{"compound": "BrHTeTh", "space_group": "R3m, No. 160", "method": "r2SCAN+rVV10", "electric field gradient (EFG) Vzz at thorium nuclei [×10²¹ V/m²]": 16.8, "(Vxx − Vyy)/Vzz at the Th site": 0.00, "abs(CQ) for Th [MHz]": 1265, "highest zero-field quadrupole resonance frequency of the Th nuclei [MHz]": 380, "electric field gradient (EFG) Vzz at hydrogen nuclei [×10²¹ V/m²]": -0.44, "(Vxx − Vyy)/Vzz at the H site": 0.00}
{"compound": "AcCs2Np3O12", "space_group": "C2/m, No. 12", "method": "r2SCAN+U", "formation energy from the elements [eV/atom]": -2.92}
{"compound": "Ni19Si12", "space_group": "C2, No. 5", "method": "r2SCAN meta-GGA", "formation energy from the elements [eV/atom]": -0.48}
{"compound": "Au2CuSc4Zn", "space_group": "R-3m, No. 166", "method": "r2SCAN meta-GGA", "ρ × λ (worst axis) [×10⁻¹⁶ Ω m²]": 13.8}